Simulation summary

triclinic Y8Si3Ge5O28 in #1; r²SCAN (remark: doubtful: the cell isn't fully relaxed); bulk modulus: 150 GPa
ScGe in I41/amd, (101) surface, 7.6 Å film; HSE06; vacuum work function: 2.73 eV
ZrNbGa in P4/nmm, (100) surface, 7.6 Å film; r2SCAN+D3(BJ)-ATM; vacuum work function: 3.68 eV
Sc12CuIn3 in P4/mmm, Cd substituting for In (site 1 of 2), 1 in 6; r²SCAN (remark: doubtful: the average over energy may be far from the value at the Fermi level itself, and can even change the other way); spin polarisation of the electronic states near the Fermi level: 42.62 %
orthorhombic Pt3Au in #65, substitutional Ga on the Au site (Ga_Au), 1-in-8 replacement; r²SCAN; density of electronic states g(E) within roughly 0.4 eV on either side of the Fermi level: 0.998 states/eV per atom
orthorhombic ZrIBr2 in #40, substitutional Te on the I site (Te_I), 1-in-8 replacement; TM (remark: doubtful: the cells may differ in a second way, such as a distortion that only some of them made, so their differences needn't come from the stated change); density of electronic states g(E) within roughly 0.4 eV on either side of the Fermi level: 0.341 states/eV per atom
alpha-Li2O; HSE06+BSE; lowest direct exciton binding energy: 0.880 eV; 589 nm refractive index with excitonic contributions included: 1.755; vs measured: refractive index 1.644 (at 589.3 nm, 293 K)
Zr3As2, (001) thin film, ~10 Å thick, outermost Zr replaced by Ti; HSEsol; net spin moment: 0.18 μ_B/atom
orthorhombic Au5Ag6Cu in #71, (001) surface, 12.0 Å thick layer; rev-vdW-DF2; vacuum work function: 4.91 eV
hexagonal CaAl2Si2 in #194, substitutional Ge on the Si site (Ge_Si), 1-in-12 replacement; r²SCAN; substitution energy: -0.30 eV
trigonal TiSi2 in #153, substitutional Cr on the Si site (Cr_Si), 1-in-18 replacement; HSE06; density of electronic states g(E) within roughly 0.4 eV on either side of the Fermi level: 0.359 states/eV per atom
orthorhombic MgCd2SSe2 in #36, (010) surface, 10.9 Å thick layer; HSE06; ⟨dNN⟩: 2.499 angstrom; separation of the film's two opposite outermost atomic planes: 8.975 angstrom; minimum interatomic distance: 2.329 angstrom
MnFe3PtPd in Pmm2, (110) surface, 4.3 Å film; PET-OMat-S (machine-learned potential); surface formation energy: 1.77 J m⁻²
monoclinic AuAsTe in #12, (100) surface, 5.9 Å thick layer; HSE06 (remark: doubtful); density of electronic states g(E) within roughly 0.2 eV on either side of the Fermi level: 0.322 states/eV per atom
rhombohedral Pt3Ag2 in #166, neutral vacancy on the Pt sublattice (V_Pt) (next to 6 Ag and 6 Pt), 35-site supercell; GGA-PBEsol; density of electronic states g(E) within roughly 0.4 eV on either side of the Fermi level: 0.846 states/eV per atom
Y2GeCl2 in R-3m; vdW-DF2; calculated minimum vertical band gap: 0.683 eV
tetragonal VGeO4 in #109; MACE-MPA-0 (machine-learned potential); bulk modulus: 200 GPa
hexagonal MgIrGe in #189, (10-10) surface, 22.8 Å thick layer; r²SCAN; ⟨dNN⟩: 2.553 angstrom; separation of the film's two opposite outermost atomic planes: 21.80 angstrom; minimum interatomic distance: 2.429 angstrom
trigonal Cd5ZnSe6 in #157, (10-10) surface, 19.1 Å thick layer; GGA-PBEsol; EA: 4.59 eV
monoclinic ZrNbNiP in #11; TM; calculated electronic band gap: 0.00 eV
orthorhombic HfTiV2Mo8 in #25; r²SCAN; volumetric mass density: 9.057 g/cm³; ⟨dNN⟩: 2.734 angstrom; unit-cell parameter a: 5.218 angstrom; b: 5.226 angstrom; unit cell dimension c: 7.368 angstrom; avg. distance from V to its 16 NNs: 3.084 angstrom
monoclinic Ta4In in #12, (100) surface, 13.5 Å thick layer; r²SCAN; ⟨dNN⟩: 2.833 angstrom; separation of the film's two opposite outermost atomic planes: 11.73 angstrom; minimum interatomic distance: 2.788 angstrom
hexagonal Y3PtPd2In3 in #189, (10-10) surface, 13.1 Å thick layer; r2SCAN+SOC (remark: doubtful: it includes the strain energy of another functional's geometry); surface formation energy: 1.34 J m⁻²
monoclinic LaAgGeTe3 in #11, neutral vacancy on the Te sublattice (V_Te) (next to 1 Ag, 2 Ge and 3 La), 24-atom host supercell, chemical potentials taken from the elemental phases; HSE06 (remark: doubtful: it includes the strain energy of another functional's geometry); ΔEf: 2.48 eV
tetragonal NbNiAl2 in #123; HSE06; density of electronic states g(E) within roughly 0.4 eV on either side of the Fermi level: 0.286 states/eV per atom
cubic ThAu2In in #225, (110) surface, 12.5 Å thick layer; r2SCAN+SOC; density of electronic states g(E) within roughly 0.2 eV on either side of the Fermi level: 0.548 states/eV per atom
orthorhombic Cu2GeSTe2 in #44, (100) surface, 6.2 Å thick layer; r²SCAN; surface formation energy: 0.36 J m⁻²
hexagonal BaAlGaO4 in #173; GGA-PBEsol; ω_max(Γ) of the simulation cell: 922.9 cm-1
CsTe2O6 in Fd-3m, neutral N interstitial, 36-atom cell, from the pure elements; HSE06 (remark: doubtful: it includes the strain energy of another functional's geometry); ΔEf: 3.07 eV
tetragonal Ti4MoCu3 in #123, neutral vacancy on the Mo sublattice (V_Mo), 32-atom host supercell, chemical potentials taken from the elemental phases; SevenNet-0 (machine-learned potential); ΔEf: 1.50 eV
tetragonal ZrTi2Mn in #123, (110) surface, 8.5 Å thick layer; r²SCAN; ⟨dNN⟩: 2.552 angstrom; separation of the film's two opposite outermost atomic planes: 6.494 angstrom; minimum interatomic distance: 2.372 angstrom
In2AlSb3 in Imm2, (010) surface, 13.6 Å film; r²SCAN; ionization potential: 4.81 eV